{"formula": "V3TaSnO12", "sg": "R3c, no. 161", "xc": "r²SCAN", "Fröhlich α (holes)": 6.23}
{"formula": "MoLu2O6", "sg": "C2/c, no. 15", "xc": "r²SCAN", "Fröhlich α (holes)": 7.48}
{"formula": "Ca5(PO4)3Br", "sg": "P63/m", "xc": "r²SCAN", "Fröhlich α (holes)": 8.52}
{"formula": "AuLa3SiS7", "sg": "P6_3, no. 173", "xc": "r²SCAN", "Fröhlich α (holes)": 2.63, "E_bind of the hole polaron [meV]": 87, "h⁺ polaron eff. mass [m_e]": 2.7}
{"formula": "WMo3S8", "sg": "P-6m2", "xc": "r2SCAN+rVV10 and r2SCAN", "Fröhlich α (holes)": 0.009, "E_bind of the hole polaron [meV]": 0.43, "h⁺ polaron eff. mass [m_e]": 0.89}
{"formula": "Bi2W2O9", "sg": "Pbcn", "xc": "r²SCAN", "Fröhlich α (holes)": 4.12, "E_bind of the hole polaron [meV]": 244, "h⁺ polaron eff. mass [m_e]": 8.8}
{"formula": "Zn2OSe", "sg": "I-42d, no. 122", "xc": "r²SCAN", "Fröhlich α (holes)": 2.24, "E_bind of the hole polaron [meV]": 110}
{"formula": "TiTaP3O12", "sg": "R3c, no. 161", "xc": "r²SCAN", "Fröhlich α (holes)": 6.31}
{"formula": "Mg2ScSbO6", "sg": "R3", "xc": "r²SCAN", "Fröhlich α (holes)": 5.45, "E_bind of the hole polaron [meV]": 487}
{"formula": "Sn2Ba3S7", "sg": "P2_1/c, no. 14", "xc": "r2SCAN+rVV10 and r2SCAN", "Fröhlich α (holes)": 4.31, "E_bind of the hole polaron [meV]": 108}
{"formula": "Ga2LiKCs4F12", "sg": "R-3m, no. 166", "xc": "r²SCAN", "Fröhlich α (holes)": 34.8}
{"formula": "BiTa3P6O24", "sg": "R3, no. 146", "xc": "r²SCAN", "Fröhlich α (holes)": 13.8}
{"formula": "SnGaAgSe4", "sg": "I-4, no. 82", "xc": "r2SCAN+rVV10 and r2SCAN", "Fröhlich α (holes)": 0.949, "E_bind of the hole polaron [meV]": 23}
{"formula": "Y4SrBaO8", "sg": "Pmc2_1, no. 26", "xc": "r²SCAN", "Fröhlich α (holes)": 5.20, "E_bind of the hole polaron [meV]": 352}
{"formula": "SrBOF3", "sg": "P2_1/c, no. 14", "xc": "r²SCAN", "Fröhlich α (holes)": 16.3}
{"formula": "SrP8N14", "sg": "Cmcm, no. 63", "xc": "r²SCAN", "Fröhlich α (holes)": 3.35, "E_bind of the hole polaron [meV]": 280, "h⁺ polaron eff. mass [m_e]": 9.0}
{"formula": "CaNb2O6", "sg": "Pbcn", "xc": "r²SCAN", "Fröhlich α (holes)": 4.42, "E_bind of the hole polaron [meV]": 344}